Simulation summary

formula & space group & method & remark & result \\
\hline
(010) orthorhombic Cd₂HgCa surface & No. 63 & r2SCAN meta-GGA & on (010), next to Ca and Cd & dissociative adsorption barrier of gas-phase H₂ (r2SCAN) 0.904 eV; r2SCAN transition-state energy for H₂ dissociation 0.90 eV; r2SCAN final-state (FS) energy of H₂ split into neighbouring adsorbates 0.52 eV \\
monoclinic Cu₈Sr₁₅BaO₂₄ & No. 5 & r2SCAN+U & - & volumetric mass density 5.53 g/cm^3; E_compound − E_competing phases 4 meV atom⁻¹ \\